Formula & Case & Functional & Remark & Result \\
\hline
a 5-layer stack of MoS2 in AbA BcB CbC BaB AcA stacking & sites lettered from the bottom, anions in capitals & r²SCAN+rVV10 & not checked against measurements & mean electrostatic potential at layer 2's atoms minus layer 1's (from the bottom) -47.3 mV; electron transfer upward from layer 1 to layer 2 1.69 ×10¹² cm⁻²; mean electrostatic potential at layer 3's atoms minus layer 2's (from the bottom) -0.7 mV; electron transfer upward from layer 2 to layer 3 -0.05 ×10¹² cm⁻²; mean electrostatic potential at layer 4's atoms minus layer 3's (from the bottom) -55.8 mV; electron transfer upward from layer 3 to layer 4 1.77 ×10¹² cm⁻² \\
5-layer WS$_2$ slab with the stacking sequence AbA-BcB-CaC-AbA-BcB & sites lettered from the bottom, anions in capitals & optB86b-vdW & not checked against measurements & mean electrostatic potential at layer 2's atoms minus layer 1's (from the bottom) -49.6 mV; mean electrostatic potential at layer 3's atoms minus layer 2's (from the bottom) -57.6 mV; mean electrostatic potential at layer 4's atoms minus layer 3's (from the bottom) -57.8 mV; mean electrostatic potential at layer 5's atoms minus layer 4's (from the bottom) -64.4 mV \\